Calculated properties

| Compound | System | Functional | Remark | ¹⁷O C_Q [MHz] | η_Q |
|---|---|---|---|---|---|
| non-crystalline InGaZnO4 | O atom (bonded to 3 In and 1 Zn; 3.91 Å from the defect) at interstitial H (charge -1; as H on metal; nearest metals Ga at 1.6 Å, Zn at 1.8 Å, Zn at 2.9 Å, Zn at 3.2 Å and Zn at 3.3 Å) | r2SCAN | such values missed their lab check; a learned potential made the glass; the structure isn't a minimum in HSE06; usually not the lowest form at this charge | 3.28 | 0.21 |